Simulation summary

1T-NbS2 (space group P-3m1), O substituting for S, 1 in 18 by MN15-L => electronic DOS in a window of about ±0.4 eV centered on the Fermi energy 0.456 states/eV per atom
Y$_3$GeC (space group Pm-3m) by SCAN => electronic DOS in a window of about ±0.4 eV centered on the Fermi energy 0.417 states/eV per atom
Sn$_2$GeSi$_9$ (space group P3m1), neutral tin vacancy (V$_\text{Sn}$) (next to 3 Ge and 1 Si), 48-atom cell by mBEEF => electronic DOS in a window of about ±0.4 eV centered on the Fermi energy 0.160 states/eV per atom
ordered TiIn$_{0.5}$Ga$_{0.5}$ (space group P4/mmm) by optB88-vdW => electronic DOS in a window of about ±0.4 eV centered on the Fermi energy 0.740 states/eV per atom
Zr5Sn3P (space group P63/mcm), Sb substituting for Sn, 1 in 12 by DFT-r2SCAN => electronic DOS in a window of about ±0.4 eV centered on the Fermi energy 0.466 states/eV per atom
Rh$_5$Y$_4$Mg (space group P4/mmm), neutral yttrium vacancy (V$_\text{Y}$) (14-fold site), 40-atom cell by optB88-vdW => electronic DOS in a window of about ±0.4 eV centered on the Fermi energy 0.480 states/eV per atom
Al$_2$InY$_5$ (space group Fmmm), neutral yttrium-on-indium antisite (Y$_\text{In}$), 32-atom cell by DFT-HSE06 => electronic DOS in a window of about ±0.4 eV centered on the Fermi energy 0.831 states/eV per atom
Pd$_4$Zr$_3$ (space group R-3), lithium atom occupying a palladium lattice site (Li$_\text{Pd}$) (site 2 of 3), 1 in 16 by DFT-HSE06 => electronic DOS in a window of about ±0.4 eV centered on the Fermi energy 0.523 states/eV per atom
MoCr$_3$V$_{10}$Ti$_2$ (space group Pmmm) by DFT (LDA) => electronic DOS in a window of about ±0.4 eV centered on the Fermi energy 1.462 states/eV per atom
Ga$_2$AuSe$_4$ (space group P-42m) by DFT-HSE06 => electronic DOS in a window of about ±0.4 eV centered on the Fermi energy 0.390 states/eV per atom
Ni$_8$Co$_3$ (space group C2/m) by DFT-HSE06 => electronic DOS in a window of about ±0.4 eV centered on the Fermi energy 0.356 states/eV per atom, spin polarization near the Fermi level -43.59 %, maximum local spin moment 2.147 μB
Ba3InSb2O9 (space group P-3m1), Cs substituting for Ba (site 1 of 2), 11.1% Cs by AM05 => electronic DOS in a window of about ±0.4 eV centered on the Fermi energy 0.043 states/eV per atom
ordered CuGa$_{0.5}$Al$_{1.5}$ (space group P-4m2) by SOGGA (remark: doubtful) => electronic DOS in a window of about ±0.4 eV centered on the Fermi energy 0.308 states/eV per atom
Ru$_4$ScZr$_5$Mg$_2$ (space group I4/mmm) by rMS-RPBEl => electronic DOS in a window of about ±0.4 eV centered on the Fermi energy 0.568 states/eV per atom
Ga$_4$Co$_2$Hf$_3$ (space group P3), neutral gallium-on-hafnium antisite (Ga$_\text{Hf}$), 27-atom cell by DFT (LDA) => electronic DOS in a window of about ±0.4 eV centered on the Fermi energy 0.531 states/eV per atom
ordered Hf$_{0.5}$Zr$_{0.5}$V$_2$ (space group F-43m), neutral zirconium-on-vanadium antisite (Zr$_\text{V}$), 24-atom cell by DFT-r2SCAN => electronic DOS in a window of about ±0.4 eV centered on the Fermi energy 1.733 states/eV per atom
InZnAuSc (space group F-43m) by DFT-PBEsol => electronic DOS in a window of about ±0.4 eV centered on the Fermi energy 0.345 states/eV per atom
PdTi$_2$N (space group R-3m) by DFT-r2SCAN (remark: doubtful: the average over energy may be far from the value at the Fermi level itself, and can even change the other way) => electronic DOS in a window of about ±0.4 eV centered on the Fermi energy 0.618 states/eV per atom
RhSc$_6$As$_2$ (space group P31m), titanium atom occupying a scandium lattice site (Ti$_\text{Sc}$) (12-fold site), 1 in 18 by DFT-PBEsol => electronic DOS in a window of about ±0.4 eV centered on the Fermi energy 1.131 states/eV per atom
InLa$_3$O$_3$ (space group C2/m), neutral lanthanum vacancy (V$_\text{La}$) (site 1 of 3), 28-atom cell by BEEF-vdW (remark: doubtful) => electronic DOS in a window of about ±0.4 eV centered on the Fermi energy 0.403 states/eV per atom
Sn$_2$Ge$_5$C (space group Pm), neutral interstitial carbon (C$_\text{i}$), 32-atom cell by DFT-PBEsol => electronic DOS in a window of about ±0.4 eV centered on the Fermi energy 0.203 states/eV per atom
Ru5Sn7 (space group I4mm) by TASK => electronic DOS in a window of about ±0.4 eV centered on the Fermi energy 0.622 states/eV per atom
Ga$_2$Ti$_6$C (space group P-62m), tantalum atom occupying a titanium lattice site (Ta$_\text{Ti}$) (14-fold site), 1 in 18 by r²SCAN+D3(BJ)+SOC => electronic DOS in a window of about ±0.4 eV centered on the Fermi energy 0.714 states/eV per atom
Co2PtNi (space group I4/mmm), neutral Pt-on-Co antisite, 36-atom cell by DFT-PBEsol => electronic DOS in a window of about ±0.4 eV centered on the Fermi energy 1.155 states/eV per atom, spin polarization near the Fermi level -59.58 %, total spin moment m$_s$ of the cell 39.87 μB, maximum local spin moment 1.801 μB
SnInSr$_2$ (space group P2$_1$/m), calcium atom occupying a strontium lattice site (Ca$_\text{Sr}$) (next to 4 In and 3 Sn), 1 in 16 by r²SCAN+D3(BJ)-ATM => electronic DOS in a window of about ±0.4 eV centered on the Fermi energy 0.483 states/eV per atom
NiCo$_2$FeB$_4$ (space group Pm), aluminum atom occupying an iron lattice site (Al$_\text{Fe}$), 1 in 4 by DFT-PBEsol => electronic DOS in a window of about ±0.4 eV centered on the Fermi energy 0.419 states/eV per atom
Co$_5$Fe$_2$Ti (space group I4/mmm), neutral cobalt-on-iron antisite (Co$_\text{Fe}$), 32-atom cell by DFT-r2SCAN (remark: doubtful) => electronic DOS in a window of about ±0.4 eV centered on the Fermi energy 0.759 states/eV per atom, spin polarization near the Fermi level -26.23 %, total spin moment m$_s$ of the cell 52.95 μB, maximum local spin moment 3.053 μB
V3B4 (space group C2/m) by DFT-PBEsol => electronic DOS in a window of about ±0.4 eV centered on the Fermi energy 0.394 states/eV per atom
Sn$_2$Pt$_5$ (space group P4/mmm), bismuth atom occupying a tin lattice site (Bi$_\text{Sn}$) (12-fold site), 12.5% Bi by r²SCAN+D3(BJ)-ATM+SOC => electronic DOS in a window of about ±0.4 eV centered on the Fermi energy 0.297 states/eV per atom
YSi$_3$ (space group I4/mmm) by DFT-r2SCAN => electronic DOS in a window of about ±0.4 eV centered on the Fermi energy 0.342 states/eV per atom
LaCoIn5 (space group P4/mmm), Sr substituting for La, 1 in 4 by DFT-HSE06 => electronic DOS in a window of about ±0.4 eV centered on the Fermi energy 0.320 states/eV per atom
Ga$_2$Ru$_2$YC (space group P4/mmm) by OFR2 => electronic DOS in a window of about ±0.4 eV centered on the Fermi energy 0.448 states/eV per atom